Calculated properties

Crystal & Functional & Remark & Sheet carrier density [10¹²/cm²] & Average barrier height [eV] & min. buckling of a nitride atomic layer [Å] & 2DEG depth [Å] & Intersubband energy separation ΔE [eV] \\
\hline
NbN on nitride planes Al·Al·Al·Al·Ga·Ga·Ga·Ga·Ga·Ga on GaN at +0% strain, In in channel plane 2 & PBE & planes in order from the GaN & 6.93 & 1.07 & 0.58 & 3.95 & 0.781 \\